Calculated properties

Task: estimate the r2SCAN+SOC result for a (100) slab of La₄Pd₂Ag₅ in P2/m, no. 10 (t_film = 22.1 Å) (remark: doubtful: it includes the strain energy of another functional's geometry).
Answer: surface formation energy 0.88 J m-2